When a (100)-oriented surface of ruthenium bismuth antimonide RuBiSb [P2$_{1}$/c, No. 14] (t$_{film}$ = 11.4 Å) is calculated with DFT (PBEsol), the vacuum work function is 4.4 eV.
We ran r2SCAN meta-GGA on the point defect Ge$_{As}$ in InGa$_{3}$As$_{2}$Sb$_{2}$ [Cmm2, No. 35] (Ge doping level: 12.5%) and found that its calculated energy gap between occupied and unoccupied states is 0.000 eV.
We ran MS-PBEl on the (11-20) surface of NbPtGe [P-6m2] (12.9 Å film) and found that its vacuum work function is 4.6 eV.
When the Ba-Sr-Ag compound Ba$_{2}$SrAg$_{2}$ [P4/mbm, No. 127] is calculated with r2SCAN meta-GGA, the average DOS within approximately ±0.4 eV of the Fermi level is 0.760 states/eV per atom.
When a (100)-oriented surface of CrAs$_{2}$ (chromium diarsenide) [Cmc2$_{1}$, No. 36] (t$_{film}$ = 9.1 Å) is calculated with HSE06 hybrid DFT, the maximum site-projected spin moment is 3.707 μB.
When Li$_{4}$YLu$_{3}$Pt$_{4}$Ge$_{4}$ [P$\bar{4}$3m, No. 215] is calculated with vdW-DF2, the calculated bandgap energy is 0.1 eV.
When the (10-10) surface of TiTaAl [P63/mmc] (11.8 Å film) is calculated with HSE12, the average DOS within approximately ±0.2 eV of the Fermi level is 0.409 states/eV per atom.
When the Ta-W compound Ta$_{3}$W$_{5}$ [Im$\bar{3}$m, No. 229] is calculated with DFT (PBEsol), the largest normal-mode wavenumber at the simulation cell's Brillouin-zone center is 211.5 cm⁻¹, the alloy formation energy referenced to the Im$\bar{3}$m phases of tungsten and tantalum is -103.9 meV atom⁻¹, the Voigt-Reuss-Hill Poisson ratio ν$_{VRH}$ is 0.326, the longitudinal sound speed in the polycrystalline material is 4.779 km/s, the S-wave velocity of the polycrystalline material is 2.428 km/s and the θ$_{D}$ from the mean sound velocity is 319.8 K.
When In$_{5}$SnSb$_{2}$AsTe [P1, No. 1] is calculated with BEEF-vdW (remark: doubtful: it includes the strain energy of another functional's geometry), the ΔH$_{mix}$ relative to In$_{5}$SnSb$_{3}$Te (P1) and In$_{5}$SnAs$_{3}$Te (P1) is 2.374 meV atom⁻¹.
We ran PBEsol+DMFT on the Ni-Au-Cu compound Ni$_{2}$AuCu [P4mm, No. 99] and found that its maximum dynamically screened moment of a d shell in the paramagnetic state is 0.341 μB, its largest equal-time local magnetic moment of any d shell is 1.020 μB and its mass enhancement m*/m is 2.328.
We ran DFT-LDA on a (10$\bar{1}$0)-oriented surface of potassium bismuth telluride KBiTe$_{2}$ [R$\bar{3}$m, No. 166] (t$_{film}$ = 6.5 Å) and found that its calculated bandgap energy is 0.0 eV.
When V$_{3}$RuCN [C2, No. 5] is calculated with SevenNet-l3i5 (machine-learned potential), the average volume per atom is 11 A^3/atom.
We ran HSE06 hybrid DFT on a (11-20) film of Y3C (about 7 Å thick, with Sc for the outermost Y) and found that its calculated bandgap energy is 0.0 eV.
When the neutral point defect Va$_{H}$ in RbGaPH [P3m1, No. 156] (calculated in a cell of 36 atoms) is calculated with DD-RSH-CAM, the calculated energy gap between occupied and unoccupied states is 0.828 eV, the total spin magnetic moment of the cell is 1 μB and the maximum site-projected spin moment is 0.154 μB.
When the (100) Ca$_{2}$CdSbBi surface [Cmc2$_{1}$, No. 36] (t$_{film}$ = 7.0 Å) is calculated with PET-OMat-S (machine-learned potential), the surface formation energy is 0.6 J/m^2.
When the point defect Pb$_{In}$ (4-fold site) in Au-Cu-In-Sn compound Au$_{2}$CuIn$_{2}$Sn [P$\bar{4}$m2, No. 115] (1 out of 8) is calculated with r²SCAN+SOC, the average DOS within approximately ±0.4 eV of the Fermi level is 0.363 states/eV per atom.
When PtF$_{4}$ (platinum tetrafluoride) [I4$_{1}$md, No. 109] is calculated with HSEsol, the calculated bandgap energy is 3.4 eV.
We ran r2SCAN meta-GGA on a (010)-oriented surface of Au-Ni-Sn compound AuNi$_{3}$Sn$_{3}$ [Cm, No. 8] (t$_{film}$ = 6.0 Å) and found that its average DOS within approximately ±0.2 eV of the Fermi level is 0.629 states/eV per atom.
When the (001) surface of Zr4N5 [C2/m] (13.6 Å film) is calculated with HSE06 hybrid DFT, the vacuum work function is 3.3 eV.
We ran SOGGA on the palladium arsenide Pd$_{2}$As [Cc, No. 9] and found that its average DOS within approximately ±0.4 eV of the Fermi level is 0.382 states/eV per atom.
When a slab cut parallel to the (101) plane of barium ruthenium arsenide BaRu$_{2}$As$_{2}$ (film thickness ~8 Å, plane indexed on the ordered lattice, Bi replacing the outermost As atoms) is calculated with DFT (PBEsol), the average distance from each atom to its closest neighbor is 2.617 angstrom, the thickness between the outermost atoms is 7.577 angstrom and the distance from a substituent to the closest unsubstituted atom of the slab is 2.641 angstrom.
When a neutral H interstitial in In3AsS2 [Immm] (30-atom cell) is calculated with HSE06 hybrid DFT, the average DOS within approximately ±0.4 eV of the Fermi level is 0.213 states/eV per atom.
When TiVAs [P4/nmm] is calculated with DFT (PBEsol), the average DOS within approximately ±0.2 eV of the Fermi level is 0.800 states/eV per atom.
We ran DFT (PBEsol) on a neutral Sn vacancy in Ag3Sn [I4/mmm] (32-atom cell) and found that its average DOS within approximately ±0.4 eV of the Fermi level is 0.265 states/eV per atom.
When the neutral point defect Va$_{S}$ (site 2 of 3) in a sheet of iron niobium sulfide FeNb$_{2}$S$_{6}$ (calculated in a cell of 27 atoms) is calculated with DFT (PBEsol), the thickness between the outermost atoms is 3.730 angstrom, the average nearest-neighbor outward relaxation at the defect site is 0.119 angstrom and the largest host-atom relaxation distance is 0.399 angstrom.
We ran r2SCAN meta-GGA on a (111)-oriented surface of Cu$_{3}$Si (tricopper silicide) [Pm$\bar{3}$m, No. 221] (t$_{film}$ = 4.2 Å) and found that its surface formation energy is 1.2 J/m^2.
When a (100)-oriented surface of Co-Pd-Ni compound Co$_{2}$PdNi [I$\bar{4}$m2, No. 119] (t$_{film}$ = 7.3 Å) is calculated with BLYP, the average DOS within approximately ±0.2 eV of the Fermi level is 1.263 states/eV per atom, the spin polarization near E$_{F}$ is -74.01 % and the maximum site-projected spin moment is 1.946 μB.
When Au3Ag2BiIn2 [Fmmm] is calculated with HSE06 hybrid DFT, the calculated bandgap energy is 0.0 eV.
When a (10$\bar{1}$1)-oriented surface of iron aluminum germanide Fe$_{3}$AlGe [R$\bar{3}$m, No. 166] (t$_{film}$ = 4.2 Å) is calculated with HSE06 hybrid DFT, the calculated bandgap energy is 0.0 eV.
When a neutral Nb vacancy (site 4 of 4) in Nb7Mo [P4/mmm] (32-atom cell, Mo-rich) is calculated with PET-MAD-S 1.6 (machine-learned potential), the formation energy is 3.6 eV.
We ran r2SCAN meta-GGA on Rb2Zn2OS2 [C2/m] and found that its cell length a is 12.03 angstrom, its b-axis length is 3.921 angstrom and its unit-cell edge length c is 7.641 angstrom.
When Ca2Pd2Ag [C2/m] is calculated with HSE06 hybrid DFT, the average DOS within approximately ±0.4 eV of the Fermi level is 0.279 states/eV per atom.